Calculated properties

formula	symmetry	case	theory	remark	result
amorphous InGaZnO4 (cooled at 3 K/ps)	-	random atom, defect-free	LAK ΔSCF on r2SCAN geometries	not checked against measurements; a learned potential made the glass	mean core-level binding-energy shift ΔEB of O 1s (7 sites bonded to 1 In and 2 Ga, zero at the O average of the defect-free film) 0.19 eV; O 1s ⟨ΔEb⟩ over the 8 sites with bonds to 1 In, 1 Ga and 1 Zn (zero at the mean O binding energy of the film without defects) -0.15 eV; mean core-level binding-energy shift ΔEB of O 1s (3 sites bonded to 1 In and 3 Zn, zero at the O average of the defect-free film) -0.11 eV; mean Zn 2p core-level binding-energy shift over 16 sites (relative to the Zn mean in the defect-free film) 0.02 eV; ΔBE(Zn 2p) relative to the Zn mean in the defect-free film (min of 16 sites) -0.61 eV
clean β-Si3N4(0001) surface	-	surface Si atom (bonded to 3 N, and to O of the adsorbate; 0.3 Å below the adsorbate-free surface's top heavy atom; Si-N 1.70 to 1.77 Å, Si-adsorbate O 1.69 Å) beside intact adsorbed CoCp(CO)2, coverage 0.67 per nm²	HSE06 ΔSCF on r2SCAN+rVV10 geometries	its lab check passed, but had no case like this; the surface is metastable, as it has a lower form	BE(Si 2p3/2) relative to E_vac of the surface prior to adsorption (single-line experimental calibration) 108.05 eV; binding energy offset of the silicon 2p3/2 photoemission peak from the substrate's own peak 1.24 eV
cubic diamond (C)	-	Ge–Mg defect pair (Ge(C)–Mg(C)), charge +1, spin 1/2, about Cs symmetry, nucleus: C with 4 C at 1.49 to 1.54 Å, 2.42 Å from the atom with the most spin	DD-PBE0 on HSE06 geometries	-	isotropic HFCC for ¹³C 5.51 MHz; axial component b of the carbon-13 hyperfine tensor (A∥ = a + 2b) 2.43 MHz; spin-up minus spin-down electron count in the atom's Voronoi cell 0.016 electrons
GaAs	No. 216	interstitial oxygen at the 30° Shockley partial with an gallium core, Burgers vector 1/6⟨112⟩, line along ⟨110⟩, glide plane (111), core structure: glide set, with its core atoms paired along the line, one defect per 16.0 Å of line	r²SCAN	-	shortest bond length of O at the dislocation core in the 0 charge state 1.84 Å; q_Löwdin(O) at the dislocation core, defect charge q = 0 -0.74 e; distance of the lowest-energy site from the dislocation core centre, charge state 0 1.1 Å; excess Voronoi volume, in the undecorated dislocation core, of the lowest-energy site for defect charge 0 0.8 %
AlNi	No. 221	randomly distributed substitutional Zn on Al sites, 6.1 per 100 lattice sites, or 12% of the Al sites	PBEsol	-	N(EF) 0.43 states/(eV atom)
gaseous Se(NH2)(NEt2)	-	name: amido(diethylamido)selenium	ωB97X-D3(BJ)	-	Se–N distance (center to ligand) 1.834 Å; nitrogen–selenium–nitrogen angle 106 °
amorphous In-Ga oxide (In:Ga = 1:1)	-	Ga atom (bonded to 4 O; 2.90 Å from the defect) at an O vacancy (charge +2; the missing O was bonded to 1 In and 2 Ga; nearest metals In at 2.4 Å, Ga at 2.9 Å, In at 3.3 Å, Ga at 3.4 Å and Ga at 3.5 Å)	r²SCAN	such values missed their lab check; a learned potential made the glass; includes a lasting rearrangement of the glass	⁷¹Ga quadrupole coupling constant (C_Q) 26.2 MHz; quadrupolar asymmetry parameter ηQ 0.74
the reaction WBr5(g) + 5/2 BH3(g) → W(s) + 5/2 BHBr2(g) + 5/2 H2(g)	-	-	ωB97M-V with measured sublimation enthalpies	this method missed its lab check	ΔH(298 K) of reaction -3.75 eV
amorphous indium-zinc oxide (2:1 In:Zn)	-	In atom (bonded to 5 O; 2.75 Å from the defect) at two interstitial H from a split H2 (charge 0; as one H on metal and a hydroxyl; the metals nearest to either H are Zn at 1.6 Å, Zn at 2.4 Å, In at 2.5 Å, Zn at 2.6 Å and In at 2.7 Å)	LAK on r2SCAN geometries	such values missed their lab check, which had only other elements; a learned potential made the glass; the sign means little, as η is near 1	¹¹⁵In NMR quadrupolar coupling parameter C_Q 222 MHz
am-Ga2O3	-	O atom (bonded to 3 Ga; 2.56 Å from the defect) at an O vacancy (charge 0; the missing O was bonded to 4 Ga; nearest metals Ga at 2.0 Å, Ga at 2.1 Å, Ga at 2.3 Å, Ga at 2.3 Å and Ga at 3.1 Å)	r²SCAN	not checked against measurements; a learned potential made the glass; with the core hole its sign may differ	ΔEB(O 1s, initial state) with respect to the pristine-film O average 0.28 eV; initial-state oxygen 1s core-electron binding energy minus that of the same atom without the defect 0.14 eV
an O vacancy holding one H in amorphous In-Hf-Zn oxide (In:Hf:Zn = 3:1:2)	-	charge +1, with H bonded to Zn at 1.85 Å, In at 1.87 Å, In at 2.17 Å, and 2.39 Å from the nearest O	r²SCAN	a learned potential made the glass; this method's wavenumbers just missed their lab check	highest harmonic vibrational frequency of H 1458 1/cm; Bader charge of H -0.47 e
monoclinic HfO2	No. 14	F–Ti defect pair (F(O)–Ti(Hf)), on the O site with 3 Hf neighbours at a mean 2.08 Å, net spin 0 μB at charge +1 and 1 μB at charge 0, in a metastable form at charge 0	HSE06	such values missed their lab check	E(q = +1, Req of q = 0) − E(q = +1, Req of q = +1) 1.07 eV; Huang–Rhys factor for lattice relaxation after the charge-state change 0 → +1, evaluated in charge state +1 20; effective phonon energy at charge +1, +1/0 configuration coordinate 48 meV; E(q = 0, Req of q = +1) − E(q = 0, Req of q = 0) 1.11 eV; Huang–Rhys factor for lattice relaxation after the charge-state change +1 → 0, evaluated in charge state 0 22; effective phonon energy at charge 0, +1/0 configuration coordinate 45 meV
RhSi	No. 62	substitutional Zr on the Si site, rich limits set by the pure elements or spontaneous vacancies, ignoring other compounds	r²SCAN	not checked against measurements	heat of solution of bulk zirconium at the Rh-rich limit -0.23 eV; heat of solution of bulk zirconium at the Si-rich limit 1.47 eV
BAs (F-43m) with 6.25% of the B atoms replaced by Sn (2.3×10²¹ cm⁻³)	-	periodic array of neutral dopants, at the undoped r2SCAN lattice	r²SCAN	not checked against measurements	(EF − E_CBM)_SOC − (EF − E_CBM)_noSOC for the rigid-band pristine host with the same number of electrons 0.000 eV
MoBr4 adspecies on the Si termination of Mo5Si3(110)	-	-	optB88-vdW//rev-vdW-DF2	the same calculation in rev-vdW-DF2 missed its lab check; some starts fell apart, so it may be short-lived	energy of adsorption (negative = exothermic) -3.13 eV; ΔEf (vs. Mo(s), HBr(g), H2(g)) -4.29 eV
zinc-blende AlP	F-43m	Zr on Al's site, charge +1	PBEsol (partly with r2SCAN force constants) + T-matrix	not checked against measurements; the defect's scattering is probably a little low; a charged defect's resonance can depend on the cell's size; from a small supercell, whose images affect the defect strongly	lowest resonant phonon-scattering frequency, sharp or broad, from the scattering phase shifts 2.3 THz
Ti2N	No. 136	Zn interstitial defect	r²SCAN	-	Zn site moment, m(Zn) 0 μB; relaxation volume 11.6 Å³; nearest Zn–Ti separation 2.29 Å; nearest Zn–N separation 2.65 Å
amorphous Ga-Zn oxide (Ga:Zn = 1:1)	-	O atom (of a hydroxyl; neighbours Ga at 1.88 Å (which has 5 O), Zn at 2.02 Å (4 O); H at 0.994 Å; 0.99 Å from the defect) at interstitial H (charge +1; as a hydroxyl; nearest metals Zn at 2.2 Å, Ga at 2.3 Å, Zn at 2.4 Å, Zn at 2.6 Å and Ga at 2.6 Å), 1 eV broadening, energy scale calibrated to ZnO's measured peak	LAK with a full core hole on r2SCAN geometries	such values missed their lab check; a learned potential made the glass	O K-edge absorption onset at a cross section of 0.25 Mb 533.91 eV; normalized first moment of the O K-edge XAS spectrum over 528–548 eV 539.46 eV; energy of the absorption maximum in the single-peaked O K-edge spectrum 538.7 eV
near-interface H interstitial in the o-HfO2(100)/a-SiO2 stack	-	6.4 Å into the amorphous SiO2 from interface 1, bonded to 1 O at charge +1, bonded to 1 Si at charge -1	HISS	one site in one model; the H stays a proton, with its electrons on the stack's own atoms; its depth differs with its charge; the same calculation in HSE06 missed its lab check	defect effective U parameter centered on charge state 0 -0.97 eV
the gas-phase reaction Hf(CH3)2Cp2 + HOSiH2OSiH2OH → Hf(OSiH2OSiH2OH)(CH3)2Cp + CpH	-	path: direct proton transfer from the second OH; second reactant: a molecular model of a pair of neighbouring silanols; surface modeled: silica	transition-state theory with Eckart tunneling on PW6B95-D3(BJ)//ωB97X-D3(BJ)	not checked against measurements; part of the path wasn't followed, so the barrier may be higher	log10 rate constant (cm3 molecule-1 s-1, 100 °C, high-P limit) -24.0; log10 rate constant (cm3 molecule-1 s-1, 200 °C, high-P limit) -22.7; log10 rate constant (cm3 molecule-1 s-1, 300 °C, high-P limit) -21.8; log10 rate constant (cm3 molecule-1 s-1, 400 °C, high-P limit) -21.1
H interstitial in amorphous In-Sn-O (In:Sn = 9:1)	-	-	HSE06	a learned potential made the glass; not checked against measurements; the RPA puts such levels lower in energy; some of its traps are shallow in r2SCAN, and may ionise in a larger cell	σ[ε(+1/-1)], site-to-site 0.28 eV; standard deviation of the (+1/-1) charge transition level over sites, after any downhill hop in each charge state 0.28 eV
hexagonal La2O3	No. 164	substitutional Co on the La site, net spin 5 μB at charge +3 and 6 μB at charge +2	HSE06	the same atoms are lower as another defect; may be a broken-symmetry spin state; the spin is unsure; such energies were too low in their lab check	Eem^vert (e⁻ capture, initial q = +3) 3.57 eV
the reactant complex of the gas-phase protolysis Ru(NH2)2Cl2 + NH3 → Ru(NH2)3Cl + HCl	-	singlet	ωB97X-D3(BJ)	-	separation of the hydrogen and chlorine atoms between which the reaction forms a bond 2.74 Å; Mayer bond order (MBO) of the H–Cl bond created during the reaction 0.04
amorphous indium-zinc oxide (5:1 In:Zn)	-	In atom (bonded to 6 O at 2.17 to 2.23 Å), defect-free, quenched sample 3	LAK on r2SCAN geometries	such values missed their lab check, which had only other elements; a learned potential made the glass	¹¹⁵In NMR quadrupolar coupling parameter C_Q 88 MHz
wurtzite GaN	-	Fe interstitial defect, charge +2, 4 unpaired electrons, no free-carrier scattering, 1e20 defects/cm³, averaged over directions	r2SCAN + T-matrix and Boltzmann transport	this method missed its lab check on dopants that give free carriers; the defect's scattering is probably a little low; leaves out scattering by the defect's spin or reorientation	lattice thermal conductivity at 300 K with defect scattering from force-constant changes only (defect mass neglected) 92.9 W m⁻¹ K⁻¹
amorphous In-Ga-Zn oxide (In:Ga:Zn = 2:1:3)	-	O atom (bonded to 3 In and 1 Zn; 2.28 Å from the defect) at an O vacancy (charge +2; the missing O was bonded to 2 In and 2 Zn; nearest metals Zn at 1.8 Å, In at 2.6 Å, Zn at 2.6 Å, In at 2.7 Å and In at 3.4 Å)	HSE06 on r2SCAN geometries	such values missed their lab check; a learned potential made the glass; includes a lasting rearrangement of the glass	¹⁷O quadrupole coupling C_Q (eQV_zz/h) 2.12 MHz
ligand-exchange pathway from Rh(CH2CHCH2)(CO)2 + GeH4 to RhH(CO)2 + GeH3CH2CHCH2 in the gas phase	-	-	transition-state theory with Eckart tunneling on PBE0-D3(BJ)//ωB97X-D3(BJ)	not checked against measurements	log10 rate constant (cm3 molecule-1 s-1, 100 °C, high-P limit) -24.2; log10 rate constant (cm3 molecule-1 s-1, 200 °C, high-P limit) -20.9; log10 rate constant (cm3 molecule-1 s-1, 300 °C, high-P limit) -19.5; log10 rate constant (cm3 molecule-1 s-1, 400 °C, high-P limit) -18.6
an In dangling bond (backed by two As and two O) near the interface of Al2O3 on In-terminated InAs(001)	-	1.0 Å into the InAs from interface 1, the upper cation-terminated (001) face of InAs against Al2O3, total charge +1, reaction: In-H + H on an anion → bare In + H2	HSE06 + transition-state theory with a kT/h prefactor	one path at one site in one model; may include a change elsewhere in the stack; not checked against measurements	log10(k_reverse [s⁻¹]) at 125 °C, incl. ZPE -1.1; log10(k_reverse [s⁻¹]) at 400 °C, incl. ZPE 4.9
Sc/1H-WS2 free-standing monolayer with two adjacent top-face S monovacancies (one Sc atom)	-	where it lands from above, in a periodic sheet of 79 atoms	HSE06+rVV10 on r2SCAN+rVV10 geometries	-	top filled electronic level, measured from the vacuum level on the side where the atom sits -5.29 eV; bottom empty electronic level, measured from the vacuum level on the side where the atom sits -4.12 eV
α-quartz SiO2	-	Mg–Mg defect pair (Mg(Si)–Mg(Si)), in its lowest form at each charge	HSEsol	depends on the cell's size; not checked against measurements	pressure derivative of the (0/-1) level position above the valence-band maximum 67 meV/GPa; pressure coefficient of EC − ε(0/-1) 37 meV/GPa
HfB2	P6/mmm	Mg migration by the interstitial mechanism	r²SCAN	not checked against measurements	Em in the (001) plane 2.53 eV; barrier to long-range 3D migration 3.20 eV; E_int − E_min, with E_int for the true interstitial and E_min for the lowest-energy form, on a host site 2.00 eV; interstitial migration energy Em along a path that never takes a substitutional site 0.54 eV
a (111) superlattice of perovskite CaTiO3 and CaZrO3	-	3 and 1 cation planes in turn, stress-free, space group P21/c, pseudocubic axes a ≤ b ≤ c	LDA	the same calculation in r2SCAN+rVV10 missed its lab check	soft TO mode frequency for E ∥ a 109 1/cm; soft-mode frequency along the b axis 130 1/cm; polar soft-mode frequency ωSM along c 130 1/cm; Δε_soft/ε_ion along a 0.18; ratio of the soft-mode dielectric strength to the ionic permittivity along b 0.25; ratio of the soft-mode dielectric strength to the ionic permittivity along c 0.25